Simulation summary

formula	space group	system	functional	remark	result
In3Ni2	#164	r2SCAN structure	HSE	-	product of bulk resistivity and electron mean free path for current along a, with constant mean free path 12.1 ×10⁻¹⁶ Ω m²; ρλ along the c axis at constant λ 17.7 ×10⁻¹⁶ Ω m²; constant-mean-free-path ρλ (harmonic mean over the three principal axes) 13.6 ×10⁻¹⁶ Ω m²
pristine tungsten (110) substrate	-	surface W atom (bonded to 10 W, and to Si and Cl of the adsorbate; 0.1 Å above the adsorbate-free surface's top heavy atom; one of 2 alike) beside reacted SiHCl3 (split into Cl2HSi (on W) and Cl (on W)), coverage 0.88 per nm²	PBEsol ΔSCF on r2SCAN+rVV10 geometries	its lab check passed, but had no case like this; other products may be lower	W 4f7/2 core-level binding energy relative to EF (calibrated against one experimental peak) 31.21 eV; W 4f7/2 core-level shift with respect to the substrate line -0.18 eV
atomic H adsorbed on bare WC(0001), ending in W	-	coverage 1.14 per nm²	vdW-DF2	-	d_min(H_ads-W_surf) 2.00 Å
unsupported (110) thin film of I41/amd anatase TiO2 with a thickness of 10 metal-atom layers	-	bare	LDA on r2SCAN+rVV10 geometries	not checked against measurements	surface energy γ (mean of both faces) 1.42 J/m2; absolute vacuum-level difference between the two surfaces 0.00 eV
gaseous [GaCl2(OAc)]2	-	-	PBE0-D3(BJ)	-	central atom–central atom distance 4.142 Å
(Mg, V)-codoped w-AlN with Mg on 8.33% and V on 4.17% of cation sites	-	stress-free, one quasi-random Al42Mg4V2N48 cell	r²SCAN	-	open-circuit LA velocity along c, vL^D 10.54 km/s
gaseous Y(OH)2	-	name: dihydroxoyttrium	ωB97X-D3(BJ)	-	central atom–ligand distance d(Y–O) 2.004 Å; O–Y–O interatomic angle 122 degrees
otherwise H-covered Si(001)-2×1	-	band of the antisymmetric Si-H stretch of SiH3 bonded to Si (2 modes per cell) at the reacting site after the step Si2H6(g) → SiH3* + SiH3* (at the two atoms of one dimer (bare Si and bare Ge)), 2.4 nm² cell	rev-vdW-DF2	not checked against measurements; the product may have lower forms	per-cell infrared absorption intensity for light polarized normal to the surface 13 km/mol
gaseous GeMe(OMe)2⁻	-	singlet, anion of: dimethoxo(methyl)germanium	ωB97X-D3(BJ)	-	zero point energy (ZPE) 3.212 eV
a Si dangling bond (backed by two Ge and one Si) near the interface of HfO2/SiO2 on Si0.75Ge0.25(001) strained to Si	-	0.6 Å into the Si0.75Ge0.25 from interface 4, the lower (001) face of Si0.75Ge0.25 against SiO2, total charge 0, reaction: Si• + HCl → Si-Cl + H	LC-ωPBE	one path at one site in one model; the released atom ends up bonded, not free; not checked against measurements	ΔEIS vs. DB⁰ + HCl(g) 1.32 eV; final-state energy relative to the isolated neutral dangling bond and gas-phase HCl 1.08 eV; reaction energy ΔEr with non-interacting reactants and non-interacting products 1.36 eV
amorphous SiO2 with 4.1 F per nm²	-	etch step (*O)SiF3 + HF(g) + NH3(g) → *OH + NH3(g) + SiF4(g) (HF breaking the last Si-O back bond, with NH3 as the proton's relay; once the site has reacted with 1 HF), at the Si that starts bonded to F at 1.56, F at 1.57, F at 1.57 and O at 1.61 Å, whose 1.61 Å bond breaks, 1.45 nm² cell	HSE06-D3(BJ)//r2SCAN+rVV10 with a ωB97M-V cluster correction	r2SCAN+rVV10 missed its lab check on barriers; a barrierless path may exist; a higher saddle may lie on the way; one patch of a glass that a learned potential made; one site of one small amorphous model; the saddle covers only a later part of the step; the saddle covers only part of the step; the surface is metastable, as it has a lower form	Ea,rev (from adsorbed products) 0.16 eV
monoclinic (P21/c) Hf0.5Zr0.5O2 with Sc on 3.12% of the cation sites and P on 3.12% of the cation sites	-	stress-free, one quasi-random Hf15Zr15ScPO64 cell	r²SCAN	-	mean strain-clamped static permittivity, electronic plus ionic 19.1; smallest principal component of the clamped static dielectric tensor 16.2; second-largest principal static permittivity at constant strain 19.8; largest principal static dielectric constant at fixed strain 21.2
unsupported 4-cation-layer (100) slab cleaved from ferroelectric o-HfO2 (Pca21)	-	polar axis c, bare	HSE06 on r2SCAN+rVV10 geometries	not checked against measurements	surface energy γ (mean of both faces) 1.48 J/m2; energy measured from that of the bulk P21/c monoclinic structure 655.9 meV per cation; parent-crystal ΔE vs. bulk monoclinic (P21/c) 72.4 meV per cation; absolute vacuum-level difference between the two surfaces 0.00 eV
hexagonal MoSi2(10-11) surface (Si-terminated) containing one O-on-Mo point defect at a depth of 4.6 Å	-	O relaxes off the site	BEEF-vdW on rescaled rev-vdW-DF2 geometries	the same calculation in rev-vdW-DF2 missed its lab check on pure metals	energy to replace one molybdenum atom with oxygen, using gaseous H2O minus H2 as the source and solid molybdenum as the sink 3.45 eV
O-site F dopant in a-InGaZnO4 (3 K/ps quench)	-	at an O site originally bonded to In at 2.06 Å, In at 2.09 Å, In at 2.10 Å	HSE	a learned potential made the glass; not checked against measurements; one site in one model	O-vacancy filling reaction energy vs. ½F2 (q_empty = 0, q_filled = +1, EF at CBM, favorable below zero) -4.25 eV; O-vacancy filling reaction energy vs. ½F2 (q_empty = +2, q_filled = +1, EF at CBM, favorable below zero) -5.06 eV
zero-bias junction of FE Hf0.5Zr0.5O2(001) (Pca2_1) with Ti-terminated TiN(111) on both sides	-	8 cation planes thick, ordered alloy, rock-salt TiN strained to fit the film, abrupt single-domain model, polarization counted from cubic fluorite, polarized from bottom to top, with one O vacancy in the outermost layer at the bottom interface, one per 79 Å², neutral cell, planes counted from the interface that the polarization points away from	r2SCAN+rVV10	not checked against measurements; the film became distorted at an interface	average cation charge from Bader analysis in cation layer 1 2.10 e; average cation charge from Bader analysis in cation layer 2 2.67 e; average cation charge from Bader analysis in cation layer 3 2.67 e; average cation charge from Bader analysis in cation layer 4 2.67 e; average cation charge from Bader analysis in cation layer 5 2.67 e; average cation charge from Bader analysis in cation layer 6 2.63 e
Ti(HF)NF2 on N/Ti-terminated TiN(100)	-	-	optB88-vdW//rev-vdW-DF2	the same calculation in rev-vdW-DF2 missed its lab check; a bond is so stretched that an adsorbate may be little more than its pieces; some starts fell apart, so it may be short-lived	formation energy taking Ti(s), HF(g), NH3(g) and H2(g) as the reference states -5.51 eV
zinc oxide	-	P replacing O (PO), neutral, 1 unpaired electron, 1e20 defects/cm³	r2SCAN + T-matrix and Boltzmann transport	this method missed its lab check; leaves out scattering by the defect's spin or reorientation; the change in the bonds probably reaches beyond the atoms calculated	mean inverse phonon lifetime at 1.5 THz from defect-induced force-constant changes alone 18 ns⁻¹; mean inverse phonon lifetime at 2 THz from defect-induced force-constant changes alone 62 ns⁻¹; mean inverse phonon lifetime at 3 THz from defect-induced force-constant changes alone 60 ns⁻¹; mean inverse phonon lifetime at 4 THz from defect-induced force-constant changes alone 48 ns⁻¹
pristine tantalum (110) substrate	-	O atom (in CH3O; bonded to C, and to 3 Ta of the surface) of reacted MeOH (split into CH3O (on Ta) and H (on Ta)), coverage 0.81 per nm²	RPBE ΔSCF on r2SCAN+rVV10 geometries	other products may be lower	O 1s core-level binding energy relative to EF (calibrated against one experimental peak) 532.48 eV
AlN:Ca,V (8.33 and 4.17 cat%, respectively), layered hexagonal structure with the layers fixed flat	-	stress-free, one quasi-random Al42Ca4V2N48 cell	r2SCAN+rVV10	-	N effective coordination number 4.3; average bond length of N 1.953 Å
clean (001)-oriented C54 TiSi2 surface	-	Si atom (in H7NSi3; bonded to 2 H and N, and to Si and Ti of the surface) of reacted trisilylamine (split into H8NSi3 (on Si and Ti) and H (on Si and Ti)), coverage 0.64 per nm²	PBEsol ΔSCF on r2SCAN+rVV10 geometries	not checked against measurements; the thin slab distorts; the surface is metastable, as it has a lower form; other products may be lower	vacuum-referenced Si 2p3/2 BE shift (adsorbate-free substrate's work function added) from the gas-phase SiH3(NSi2H6) value for Si with bonds to 3 H and N -2.64 eV
clean (111) surface of copper	-	reaction Hf(OtBu)4 → Hf(OtBu)3* + OtBu* (Hf(OtBu)4 = tetrakis(tert-butoxo)hafnium) at a full inhibitor layer of 3-hexyne (bound by hexyne → C6H9* + ½ H2; 2.7 per nm²), 1.48 nm² cell	r2SCAN+rVV10	an unconfirmed saddle	interatomic distance between the reacting hafnium and oxygen atoms at the transition state 3.30 Å; interatomic distance between the reacting oxygen and copper atoms at the transition state 3.57 Å
unmodified Cu2O (111) surface	-	ordered monolayer of the phosphonic acid C11H25O4P (R-PO(OH)2 → RPO3H* + H*, R = 11-hydroxyundecyl, H* on a surface anion), 4.84 molecules per nm², 3 per cell	rev-vdW-DF2	this kind of calculation missed its lab check; such changes were mostly too negative; a non-stoichiometric surface may be more stable; not every molecule is bonded to the surface; protons moved, so the layer isn't quite the equation's product; includes a rearrangement of the surface	work function shift ΔΦ on coating (vacuum-level step, excluding band bending) -0.12 eV
clean (111) surface of platinum	-	MoO2Cl2 adsorbed on a full inhibitor layer of (dimethylamino)trimethylsilane (bound by SiMe3(NMe2) → SiC5H14N* + ½ H2; 1.8 per nm²), less one molecule per cell,, 1.67 nm² cell	r2SCAN+rVV10	-	d_min(Mo_molecule–Pt_surface) 2.74 Å; precursor Mo height relative to the top of the undisturbed layer (highest heavy atom) -2.6 Å; net Bader charge of the adsorbed molecule -0.52 e
gas-phase ion-pair formation e⁻ + GeH2(PMe3) → GeH2⁻ + PMe3⁺ + e⁻	-	-	B2GP-PLYP-D3(BJ)//ωB97X-D3(BJ)	not checked against measurements	thermochemical threshold at 0 K 8.19 eV
interstitial H in amorphous In-Ga-Zn oxide (In:Ga:Zn = 1:3:6)	-	mean over sites	r²SCAN	a learned potential made the glass; not checked against measurements; some of its traps are shallow in r2SCAN, and may ionise in a larger cell	total energy of the O–H configuration with two electrons trapped nearby minus that of the hydride, both at charge -1 -0.25 eV
silicon carbide	#186	IDB*-type inversion domain boundary on the (10-10) plane, repeated every 30 Å	HSE06 on r2SCAN geometries	not checked against measurements; a shift away from the gap comes only from the repetition	calculated bandgap narrowing -0.006 eV; ΔE_VBM (E_VBM minus that of the perfect crystal) 0.015 eV; conduction band offset relative to the perfect crystal (positive upward) 0.021 eV
pristine cobalt (0001) substrate	-	surface Co atom (bonded to 2 H and 9 Co; 0.1 Å above the adsorbate-free surface's top heavy atom) beside reacted CoCp2 (split into C10H8Co (on Co) and 2 × H (on Co)), coverage 1.19 per nm²	r2SCAN ΔSCF on r2SCAN+rVV10 geometries	its lab check passed, but had no case like this; other products may be lower; about the mean of a spin-split line	Co 2p3/2 core-level shift with respect to the substrate line -0.06 eV; Co 2p3/2 XPS shift due to initial-state effects, measured from the substrate's own peak -0.08 eV; final-state term of ΔEB(Co 2p3/2) relative to the substrate peak 0.02 eV
the aqueous cleavage of the Si-O bond of Si(CH3)(OH)2-OSiH3 (a cluster model of a low-k organosilicate) by water (helped by H3PO4)	-	3 further explicit waters, etchant at 1 mol/L, associative path	LC-ωPBE-D3(BJ)/SMD//B3LYP-D4	this method missed its lab check; the change with temperature is unreliable	log10 of the per-bond transition state theory rate in s⁻¹ at 80 °C in 1 M etchant -2.1; log10 of the per-bond transition state theory rate in s⁻¹ at 160 °C in 1 M etchant -1.1
gas-phase dissociative electron attachment e⁻ + AlMe2(Me-amd) → AlMe(Me-amd) + CH3⁻	-	Me-amd: N,N'-dimethylacetamidinato	PBE0-D3(BJ)//ωB97X-D3(BJ)	not checked against measurements	thermochemical threshold at 0 K 3.57 eV
N2H4/H/Si0.5Ge0.5(100)-(2×1) with 1 ML H, i.e. one H per surface dimer atom	-	coverage 0.82 per nm², intact	rev-vdW-DF2//r2SCAN+rVV10	not checked against measurements; one random arrangement of the alloy	adsorption energy, defined as E(adsorbate/surface) − E(surface) − E(free adsorbate) -0.29 eV
decomposition of adsorbed CH3NCH to adsorbed CH3N and adsorbed CH on Al/Ni-terminated NiAl(110)	-	-	rev-vdW-DF2	-	C–N distance in the transition state, breaking bond 1.88 Å; absolute value of the transition-state imaginary frequency, frozen slab 455 cm^-1; Q_ads^TS (Bader, net) -1.82 e; ZPVE correction to the forward barrier height -0.07 eV